According to evGW0@r²SCAN, Rb₂TlI₃ (space group No. 71) (+1.5% (001) biaxial strain, out-of-plane dimension fixed) has a calculated smallest valence-to-conduction band gap at the same k-point of 5.758 eV.
At the HISS level, Ca10CuAg (space group I4/mmm) (-1.2% biaxial strain in the (110) plane) shows a DOS within ~0.4 eV of E_F of 0.773 states/eV per atom, a total energy per atom referenced to zero strain of 1.524 meV atom⁻¹ and a mean in-plane stress (negative in compression) of -0.551 GPa.
At the r²SCAN level, MgTiCuZn (space group No. 216) (+3% (110) biaxial strain, out-of-plane dimension fixed) shows a softest optical mode frequency at q = 0 (negative if unstable) of 99.12 cm^-1.
At the HSE level, In₂Ga₅AlN₈ (space group No. 156) shows a calculated band gap of 1.41 eV.
According to GGA-PBEsol, Mg₄CdTe₅ (space group No. 119) has an ε_s of 8.5.
At the GGA-PBEsol level, BAl₄Sb₅ (space group No. 8) shows a polycrystalline longitudinal sound velocity of 4.785 km s⁻¹, a S-wave velocity of the polycrystalline material of 2.707 km s⁻¹ and a Debye temperature from elastic constants of 300.1 K.
According to HSE, CrMo₂Pt₆Zn₃ (space group No. 65) (remark: not the ground state) has a DOS within ~0.4 eV of E_F of 0.299 states/eV per atom, a spin polarization around the Fermi energy of 19.41 % and a maximum site-projected spin moment of 3.441 μ_B.
At the SCAN+rVV10 level, In4SbAs3 (space group Pm-3m) shows a DOS within ~0.2 eV of E_F of 0.560 states/eV per atom.
According to GGA-PBEsol, KIF₆ (space group No. 148) (remark: doubtful) has an electron effective mass of 2.84 mₑ.
At the r²SCAN level, BaWSe4 (space group I41/amd) (remark: without LO-TO splitting) shows a highest-frequency Γ mode without LO–TO splitting of 321 cm^-1.
At the r²SCAN level, W₂Si₃C₅ (space group No. 160) (remark: without LO-TO splitting) shows a highest-frequency Γ mode without LO–TO splitting of 854 cm^-1.
At the HSE level, AuNa₂Ag (space group No. 119) shows a calculated band gap of 0.00 eV.
At the r²SCAN level, TaRh₂B₄ (space group No. 71) (uniaxial strain ε = +0.75% along [001]) (remark: without LO-TO splitting) shows a highest-frequency Γ mode without LO–TO splitting of 735 cm^-1.
According to GGA-PBEsol, CoAuSn₂ (space group No. 164) (remark: without LO-TO splitting) has a highest-frequency Γ mode without LO–TO splitting of 232 cm^-1.
According to GGA-PBEsol, TiTa₂Cr (space group No. 123) has a DOS within ~0.2 eV of E_F of 1.513 states/eV per atom, an average Fermi velocity of 3.454 10⁵ m/s, an elastic stiffness coefficient c11 of 291.5 GPa, an elastic stiffness coefficient c12 of 139.2 GPa, an elastic stiffness coefficient c13 of 142.8 GPa and an elastic stiffness coefficient c33 of 239.9 GPa.
At the MS-B86bl level, Pb₃MgSe₂Te₂ (space group No. 160) (remark: doubtful: it includes the strain energy of another functional's geometry) shows a ΔE_f of -0.55 eV per atom.
At the r²SCAN level, NaYAs₂O₇ (space group No. 5) (remark: doubtful: two programs disagree under PBEsol) shows a shortest As–X distance (X in the first shell) of 1.662 Å.
At the MACE-MPA-0 (machine-learned potential) level, WMoRh₂ (space group No. 25) (remark: without LO-TO splitting) shows a highest-frequency Γ mode without LO–TO splitting of 194 cm^-1.
According to HSE, Ga₄PAsSb₂ (space group No. 25) (uniaxial strain ε = -1.5% along [010]) has an a of 4.142 Å, a b of 8.160 Å, a cell length c of 5.894 Å, a D_calc of 5.237 g/cc, a mean nearest-neighbor separation of 2.478 Å and a shortest As–X distance (X in the first shell) of 2.491 Å.
At the r²SCAN level, HfV2O4 (space group Imma) shows a magnetization M of 0.00 μB/atom.
At the r²SCAN level, BaMgAu2Al2 (space group P-3m1) shows an a of 4.495 Å, a cell length c of 7.950 Å, a D_calc of 7.276 g/cc and a mean nearest-neighbor separation of 2.829 Å.
According to LDA, TaIr₃ (space group No. 194) has a DOS within ~0.2 eV of E_F of 0.354 states/eV per atom.
According to r²SCAN+SOC, Ba₄AgAu₃Sb₄ (space group No. 5) (remark: doubtful: it includes the strain energy of another functional's geometry) has a ΔE_f of -1.00 eV per atom.
According to r²SCAN+SOC, HfMoC₂ (space group No. 194) has a mean atomic volume of 11.2 Å³/atom.